Simulation summary

crystal & system & theory & remark & result \\
\hline
uncovered (0001) face of cobalt & N atom (bonded to N) of intact adsorbed N2, coverage 1.19 per nm² & r2SCAN+rVV10 & - & bond length N-N 1.11 Å; height above the adsorbate-free surface's top heavy atom 3.2 Å \\
clean AlN(10-10) & surface N atom (bonded to N and 4 Al; 0.9 Å below the adsorbate-free surface's top heavy atom) beside reacted F2 (split into 2 × F (on Al)), coverage 1.08 per nm² & r2SCAN+rVV10 & other products may be lower & bond length N-N 1.74 Å; shortest bond length N-Al 1.88 Å; longest bond length N-Al 1.97 Å \\